Simulation summary

HSE06+D3(BJ) run on Hf2TiSe3S3 (space group P1, triclinic), at 1.5 GPa finished: mean atomic volume = 20.8 Å³ per atom
N12-SX run on CaMg3 (space group P63/mmc, hexagonal) finished: theoretical bandgap energy = 0.00 eV